Computed values

Task: estimate the r²SCAN+D3(BJ) result for Cs2GeF2Cl4 (I4/mmm) (at 3 GPa).
Answer: static permittivity 5.0

Task: estimate the DFT (r2SCAN) result for KCuCl2 (I-42d) (+0.75% biaxial strain in the (001) plane).
Answer: static permittivity 9.3

Task: estimate the DFT (PBEsol) result for Al₂BP₂As (P3m1) (remark: doubtful).
Answer: static permittivity 11.2

Task: estimate the r²SCAN+D3(BJ)-ATM result for CaSnN₂ (I4̄2d).
Answer: static permittivity 13.5

Q: What does DFT (PBEsol) give for Sc3In3AlN7 (R3m) (remark: doubtful)?
A: The static permittivity is 42.5.

Task: estimate the DFT (r2SCAN) result for Sn₂OFBr (Cmme) (strained +3.6% in shear between [010] and [001]).
Answer: static permittivity 40.5

Task: estimate the DFT (PBEsol) result for Be₄SO₃ (Cm).
Answer: static permittivity 10.3

Q: What does DFT (r2SCAN) give for LiHgBiF6 (P3)?
A: The static permittivity is 35.0.

In experiments on unstrained SrZrO3 (perovskite, Pnma), the static permittivity is 30 (ceramic).
Q: What does DFT (r2SCAN) give for orthorhombic perovskite strontium zirconium oxide (Pnma) ((001) biaxial strain, ε = -1%)?
A: The static permittivity is 33.3.

Q: What does DFT (PBEsol) give for Li3SbS4 (I-42m)?
A: The static permittivity is 7.1.

Task: estimate the DFT (PBEsol) result for CuAg₃Si₂Se₆ (P1) (remark: doubtful).
Answer: static permittivity 12.8

Measurements on unstrained Nb2O5 (amorphous) find a static permittivity of 41.4 (ac value).
Q: What does DFT (r2SCAN) give for R-Nb2O5 (C2/m) (+1.8% shear strain between [010] and [001])?
A: The static permittivity is 21.7.